Formula & Space group & Case & Theory & Remark & Surface energy σ [J/m2] \\
\hline
BeSi$_7$B$_{55}$As$_7$ & P1, no. 1 & (0 1 0) facet & r2SCAN+rVV10 & may be polar & 3.00 \\
LaNdRhIrO$_6$ & R3, no. 146 & (01$\bar{1}$5) facet & DFT-r2SCAN & may be polar & 1.52 \\
CaTe2 & Pa-3 & (100) surface & DFT-r2SCAN & - & 0.31 \\
Hg2Cd & Pnnm & (101) surface & DFT-r2SCAN & - & 0.29 \\
Lu3HfPt4Sn4 & P-62m & (0001) surface & DFT-r2SCAN & - & 1.51 \\
calcium zinc carbide (Ca$_2$ZnC$_6$) & P$\bar{3}$m1, no. 164 & (0001) facet & r2SCAN+rVV10 & - & 0.56 \\
MgTa2S4 & Pnnm & (100) surface & DFT-r2SCAN & may be polar & 1.00 \\
MgBe$_3$B$_2$N$_2$ & R3m, no. 160 & (0001) facet & DFT-r2SCAN & - & 1.64 \\
LiAg$_3$ intermetallic & Pm$\bar{3}$m, no. 221 & (2 2 1) facet & DFT-r2SCAN & - & 0.94 \\
Zn$_2$Ge$_3$O$_8$ & P4$_3$32, no. 212 & (1 1 0) facet & DFT-r2SCAN & - & 1.24 \\
gallium telluride (Ga$_2$Te$_3$) & Cc, no. 9 & (1 3 $\bar{3}$) facet & r2SCAN+rVV10 & - & 0.49 \\
thallium nickel oxide (Tl$_2$Ni$_2$O$_7$) & Fd$\bar{3}$m, no. 227 & (1 1 1) facet, no spin & r2SCAN+U & may be polar & 1.23 \\